## zinc-blende InP (space group F-43m), O on P's site next to S on P's site, charge +1, spin 1/2, about Cs symmetry, nucleus: S with 4 In at 2.63 to 2.72 Å, part of the defect, 2.72 Å from the atom with the most spin
r²SCAN on HSE06 geometries results
remark: this charge is never the stable one
quadrupole coupling eQVzz/h of ³³S: 2.49 MHz
net spin on the atom (in its Voronoi cell): 0.029 electrons